ordered Hf$_{0.5}$Zr$_{0.5}$O$_{2}$ (space group Pc), point defect Au$_\text{Hf}$, polar orthorhombic phase, Hf and Zr in alternate (001) planes, charge 0, spin 1/2, about C1 symmetry, nucleus: Zr with 7 O at 2.02 to 2.26 Å, 2.13 Å from the atom with the most spin / HSE06 (remark: hardly checked against measurements for such a metal; the isotropic part is numerically unsure by about 3 MHz; the isotropic part lacks core polarization) / a$_{iso}$(⁹¹Zr) 7.15 MHz
monoclinic zirconium(IV) oxide (space group P2$_{1}$/c), La$_\text{Zr}$–V$_\text{O}$ center, charge 0, spin 1/2, on the O site with 3 Zr at a mean 2.09 Å, about C1 symmetry, nucleus: Zr with 6 O at 2.03 to 2.28 Å, with the most spin / r2SCAN on HSE06 geometries (remark: hardly checked against measurements for such a metal; much of the isotropic part may be the PAW potential's error; the isotropic part is numerically unsure by about 3 MHz; the orbital term is left out, and may be large; the isotropic part lacks core polarization; in a test radical the isotropic part was over 25% off the all-electron value) / a$_{iso}$(⁹¹Zr) -55.2 MHz